{"compound": "triclinic CsHPO₃", "space_group": "P1̄, #2", "method": "r2SCAN+rVV10", "magnetic moment [μB/atom]": 0.00}
{"compound": "tetragonal RbPdCrF₆", "space_group": "P4/nmm, #129", "method": "r2SCAN+U", "magnetic moment [μB/atom]": 0.56}